Calculated properties

When NaLiTaVO6 [R3] (-2.4% biaxial strain in the (11-20) plane) is calculated with DFT-LDA, the c-axis lattice parameter is 13.04 Å, the D_calc is 5.963 g/cm³, the avg. NN distance rNN is 1.864 Å, the shortest V–X distance (X in the first shell) is 1.717 Å, the distance from V to its farthest first-shell neighbor is 1.775 Å and the lattice strain perpendicular to the (11-20) planes is 2.162 %. We ran DFT (PBEsol) on Y2Ni8GaAl [Cmmm] (-0.5% biaxial strain in the (010) plane) and found that its distance from Al to its farthest first-shell neighbor is 2.429 Å and its lattice strain perpendicular to the (010) planes is 0.402 %. When CoGePtSi [P2_1, #4] (uniaxial strain ε = +2.4% along [100]) is calculated with DFT (PBE), the lattice parameter along the a axis is 4.996 Å, the cell length b is 4.567 Å, the c-axis lattice parameter is 4.964 Å, the D_calc is 10.62 g/cm³, the avg. NN distance rNN is 2.384 Å and the shortest Pt–X distance (X in the first shell) is 2.372 Å. We ran PBE+D3(BJ) on ordered TiReSe3.5Te0.5 [Pm, #6] and found that its mean Ti-site bond distance (CN = 6) is 2.544 Å. When N-phase sodium niobium oxide (+2.4% (0001) biaxial strain) is calculated with HSEsol, the calculated band gap is 3.94 eV. As measured, unstrained NaNbO3 (perovskite, Pbcm) has a band gap of 3.3 eV. When InPdSn4Y2 [P4/mmm, #123] (uniaxial strain ε = +3% along [110]) is calculated with r2SCAN meta-GGA, the N(E) within ~0.2 eV of EF is 0.466 states/eV per atom. When I6Na2Pd [I4/mmm, #139] is calculated with r2SCAN meta-GGA, the D_calc is 4.544 g/cm³, the avg. NN distance rNN is 2.968 Å, the lattice parameter along the a axis is 8.710 Å, the c-axis lattice parameter is 8.803 Å and the mean Na-site bond distance (CN = 8) is 3.809 Å. When a sheet of Sb2S3 (-0.8% uniaxial strain along a shortest lattice vector) is calculated with HSE06@PBE, the calculated lowest direct band-gap energy E_dir is 1.461 eV. When KLiS3Zr [Cmcm, #63] is calculated with PET-OMAD-S+D3(BJ) (machine-learned potential), the volume is 19.9 Å³/atom. We ran MS2 on MoO6SiSn [R3, #146] and found that its maximum local spin moment is 1.691 μ_B. We ran PET-MAD-S 1.6+D3(BJ) (machine-learned potential) on 4H-carborundum (-1% (10-10) biaxial strain) and found that its strain energy is 3.460 meV/atom and its average in-plane normal stress (+ tensile, − compressive) is -5.394 GPa. When CsF6InNi [Imma, #74] is calculated with PBE+U, the lattice parameter along the a axis is 7.532 Å, the cell length b is 7.842 Å and the c-axis lattice parameter is 10.77 Å.